First-principles data

Rb$_3$Mg$_2$I$_2$Br$_5$ (I4/mmm, tetragonal) was studied in r2SCAN+rVV10, where its nearest-neighbour Mg–Br distance equals 2.66 angstrom, its nearest-neighbour Mg–I distance equals 2.89 angstrom and its nearest-neighbour Rb–Br distance equals 3.59 angstrom.